## InGaZnO4 in the amorphous state, O atom (bonded to 1 In, 1 Ga and 2 Zn; 2.66 Å from the defect) at interstitial H (charge +1; as a hydroxyl; nearest metals In at 2.5 Å, Ga at 2.5 Å, Zn at 2.5 Å, In at 2.5 Å and In at 3.0 Å)
r²SCAN results
remark: such values missed their lab check; a learned potential made the glass
quadrupole coupling C_Q of ¹⁷O: -2.02 MHz
field-gradient asymmetry η: 0.24